DFT results

LDA run on Si-alloyed polar Pca2₁ Hf₀.₇₅Zr₀.₂₅O₂ with Si on 3.12% of cation sites, zero pressure, one Hf₂₃Zr₈SiO₆₄ SQS (remark: not checked against measurements) finished: calculated bandgap energy (counting any defect levels) = 4.1 eV
HSE06 on r2SCAN+rVV10 geometries run on 5-layer stack of H-MoTe2 in AbA BcB AbA CaC AbA stacking, stacking listed bottom to top, anions in uppercase (remark: not checked against measurements) finished: calculated bandgap energy = 1.3 eV